Computed values

SiO2 on Si0.5Ge0.5(001) strained to Si, O atom (bonded to 2 Si at 1.59 to 1.64 Å with an angle of 155°; 2.7 Å from the defect's centre; 0.3 Å into the amorphous SiO2 from the interface) at an O vacancy with added N (charge -1; 0.1 Å into the Si0.5Ge0.5 from the interface) in a stack
functional: r2SCAN ΔSCF on HSE06 geometries
remark: atoms' shifts narrowly missed their lab check; one small model of the interface; the alloy is an ordered stand-in; includes a wider rearrangement of the stack; atoms move off their sites
core-level O 1s binding-energy shift (relative to the same atom without the defect): -0.77 eV

gaseous SiH(OEt)2, name: diethoxohydridosilicon
functional: ωB97M-V//ωB97X-D3(BJ)
change in the cation's energy on relaxing from the neutral's geometry: -1.43 eV
change in the anion's energy on relaxing from the neutral's geometry: -0.89 eV

bare Ru(0001) surface, C atom (bonded to O and Co, and to 3 Ru of the surface; one of 2 alike) of intact adsorbed CoCp(CO)2, 0.99 nm⁻² coverage
functional: PBEsol ΔSCF on r2SCAN+rVV10 geometries
remark: its lab check passed, but had no case like this; at best metastable, as a reacted form is lower
core-level C 1s binding energy (from the Fermi level, calibrated to one measured line): 285.48 eV

W (Im-3m), Ru migration by the vacancy mechanism, path: the lowest for long-range travel, on W's site, paired with a vacancy of W
functional: GGA-PBEsol
migration barrier: 1.66 eV

hexagonal Ta5Ge3B (P6_3/mcm), r²SCAN geometry
functional: r2SCAN with spin–orbit coupling
mean Fermi velocity: 3.98 ×10⁵ m/s

NH3* → NH2* + H* on Mo(110) precovered with 1.7 C6H6/nm², cell cross-section 1.75 nm^2
functional: harmonic transition-state theory on r2SCAN+rVV10//rev-vdW-DF2
remark: the same calculation in rev-vdW-DF2 missed its lab check on clean surfaces' barriers
log10 of the forward rate constant in s⁻¹ (200 °C): 7.0
log10 of the forward rate constant in s⁻¹ (300 °C): 7.9
log10 of the forward rate constant in s⁻¹ (400 °C): 8.6
log10 of the backward rate constant in s⁻¹ (300 °C, per site at unit coverages): -2.2

elementary step MoO2* → MoO* + O* on Si-terminated MoSi2(10-11) (hexagonal phase)
functional: harmonic transition-state theory on r2SCAN+rVV10//rev-vdW-DF2
remark: the same calculation in rev-vdW-DF2 missed its lab check on barriers
log10 of the forward rate constant in s⁻¹ (200 °C): 3.0
log10 of the forward rate constant in s⁻¹ (300 °C): 4.7
log10 of the forward rate constant in s⁻¹ (400 °C): 5.9
log10 of the backward rate constant in s⁻¹ (300 °C, per site at unit coverages): 7.5

InGaZnO4 (amorphous), H atom (neighbours Ga at 1.61 Å (which has 3 O), Zn at 1.94 Å (4 O); nearest O at 2.64 and 2.75 Å) at an O vacancy holding one H (charge +1; as H on metal; the missing O was bonded to 1 In, 1 Ga and 2 Zn; nearest metals Ga at 1.9 Å, Zn at 2.3 Å, Zn at 2.4 Å, In at 2.5 Å and Zn at 3.2 Å)
functional: LAK on r2SCAN geometries
remark: such values missed their lab check, which had only other elements; a learned potential made the glass
quadrupole coupling C_Q of ²H: 0.072 MHz
field-gradient asymmetry η: 0.18

amorphous HfO2 with 6.7 OH/nm², reaction OH* + imidazole → N2C3H3* + H2O, 1.19 nm² surface unit cell, gas-phase pressure of 10 Pa
functional: transition-state theory on optB88-vdW//r2SCAN+rVV10
remark: r2SCAN+rVV10 missed its lab check on sticking probabilities; an upper limit; one patch of a glass that a learned potential made; other bonds change too; the product can fall back, so it assumes a further step that takes 1 s; with estimated vibrations
log10 of the net rate per site in s⁻¹, ignoring competing reactions (150 °C): -6.5
log10 of the net rate per site in s⁻¹, ignoring competing reactions (250 °C): -2.1
log10 of the net rate per site in s⁻¹, ignoring competing reactions (350 °C): -0.8
log10 of the net rate per site in s⁻¹, ignoring competing reactions (450 °C): -0.1

amorphous SiO2 with 4.1 OH per nm², reaction CHO2* + H2 → HCOOH + H* at a full inhibitor layer of HCOOH (bound by HCOOH + OH* → CHO2* + H2O; 4.1 per nm²), 1.45 nm² cell
functional: HSE06-D3(BJ)//r2SCAN+rVV10
remark: r2SCAN+rVV10 missed its lab check on layers' densities and losses; one patch of a glass that a learned potential made; the slab has a lower form
activation barrier (from the adsorbed state): 1.18 eV
transition-state energy (relative to the separated reactants): 1.06 eV
reaction energy (from the separated reactants to the adsorbed products): 0.32 eV
reaction energy (from the separated reactants to the separated products): 0.83 eV
desorption energy of the gaseous product: 0.51 eV

Te-doped 4H-SiC (P6₃mc, 1.0×10²¹ cm⁻³, 2.08% of Si sites substituted), r2SCAN cell dimensions of the dopant-free crystal, periodic neutral dopants, h site 4-fold coordinated by C, local point group 3m, spin-orbit effects excluded
functional: LAK on r2SCAN geometries
remark: not checked against measurements; another form is close in energy, and other methods may prefer it; one dopant per cell can't show mixed charge states
number of free carriers per dopant in the host's bands: 0.00

H-passivated Si(110) with a single H bonded to every outermost Si atom, reaction Si-H* + BCl3 → Si-Cl* + BHCl2, simulation cell cross-section 1.25 nm²
functional: rev-vdW-DF2//r2SCAN+rVV10
remark: not checked against measurements
reaction energy (from the separated reactants to the adsorbed products): -0.41 eV
reaction energy (from the separated reactants to the separated products): -0.21 eV
desorption energy of the gaseous product: 0.21 eV

TiIrGe (Pnma), r2SCAN structure, axes b < a < c
functional: HSE06 + Boltzmann transport with a constant relaxation time
remark: the same calculation in r2SCAN missed its lab check on Hall coefficients for a constant mean free path
ordinary weak-field Hall coefficient at 295 K (negative if electron-like) (field along a): -0.879 ×10⁻¹⁰ m³/C
ordinary weak-field Hall coefficient at 295 K (negative if electron-like) (field along b): 1.05 ×10⁻¹⁰ m³/C
ordinary weak-field Hall coefficient at 295 K (negative if electron-like) (field along c): -1.19 ×10⁻¹⁰ m³/C
ordinary weak-field Hall coefficient at 295 K (negative if electron-like) (averaged over directions): -0.342 ×10⁻¹⁰ m³/C

gas-phase reaction P(SiH3)3 → P(SiH3)2 + SiH3
functional: a collision-limit estimate on PBE0-D3(BJ)
remark: not checked against measurements
log10 of an upper bound on the high-pressure rate constant in s⁻¹ (200 °C): -14.7
log10 of an upper bound on the high-pressure rate constant in s⁻¹ (300 °C): -8.9
log10 of an upper bound on the high-pressure rate constant in s⁻¹ (400 °C): -4.8

gaseous InMe2(NHtBu)
functional: PBE0-D3(BJ)
In-C distance (centre to ligand): 2.154 Å
In-N distance (centre to ligand): 2.030 Å
intrinsic atomic orbital charge on the central In: 0.97 e
Bader charge on the central In: 1.33 e

adsorbate-free α-Al2O3(0001), reaction Al(hfac)2* + Hhfac(g) → Al(hfac)3* + H* (on O) at a top Al atom (originally bonded to 3 O), 1.37 nm^2 surface supercell
functional: RPBE//r2SCAN+rVV10
remark: not checked against measurements; a state may be metastable; crowded by its periodic images
reaction energy of the ligand's uptake: -0.47 eV